Computed values

compound, system, theory, remark, result
clean Ge(001)-(2×1) with a top layer of Si, "reaction SiH3CH3(g) → SiH2CH3* + H* (dissociative adsorption) at the two atoms of one dimer (bare Si and bare Si), 2.56 nm² surface cell", transition-state theory on RPBE//r2SCAN+rVV10, r2SCAN+rVV10 missed its lab check on barriers, log10 of the reaction rate per free site in s⁻¹ from the gas at 1 Torr and 300 °C -1.3; log10 of the reaction rate per free site in s⁻¹ from the gas at 1 Torr and 400 °C -0.8; log10 of the reaction rate per free site in s⁻¹ from the gas at 1 Torr and 500 °C -0.4
α-cristobalite SiO₂(101) at a single-silanol coverage of 4.9 groups/nm², "etch step (*O)3Si(CH3) + H2O(g) → (*O)3Si(OH) + CH4(g) (H2O replacing CH3), 1.63 nm² surface cell", transition-state theory on HSE06-D3(BJ)//r2SCAN+rVV10 with a CCSD(T) cluster correction, r2SCAN+rVV10 missed its lab check on barriers, log10 of the reaction rate per free site in s⁻¹ from the gas phase at 1 Torr and 250 °C -16.3; log10 of the reaction rate per free site in s⁻¹ from the gas phase at 1 Torr and 600 °C -8.9; log10 of the elementary-step rate constant in s⁻¹ from the adsorbed state at T = 25 °C -29.9; log10 of the elementary-step rate constant in s⁻¹ from the adsorbed state at T = 250 °C -11.9; log10 of the elementary-step rate constant in s⁻¹ from the adsorbed state at T = 600 °C -2.3
slab of Si(110) whose top-layer atoms are each capped with one H, "etch step (*Si)(*SiH)2SiH + H2O(g) → (*SiH)2SiH(OH) + *SiH (H2O breaking the Si-Si back bond), 1.25 nm² surface cell", transition-state theory on HSE06-D3(BJ)//r2SCAN+rVV10 with a ωB97M-V cluster correction, r2SCAN+rVV10 missed its lab check on barriers, log10 of the reaction rate per free site in s⁻¹ from the gas phase at 1 Torr and 25 °C -21.9; log10 of the reaction rate per free site in s⁻¹ from the gas phase at 1 Torr and 250 °C -11.4; log10 of the reaction rate per free site in s⁻¹ from the gas phase at 1 Torr and 600 °C -5.7; log10 of the elementary-step rate constant in s⁻¹ from the adsorbed state at T = 25 °C -15.6